1. perovskite-phase SrTiO3 with Ba occupying 6 of the Sr sites and Zr occupying 6 of the Ti sites in 8 formula units, one quasi-random cell, stress-free: DFT-LDA (remark: not checked against measurements) energy relative to 0.25 perovskite SrTiO3 + 0.75 perovskite BaZrO3 109.3 meV per formula unit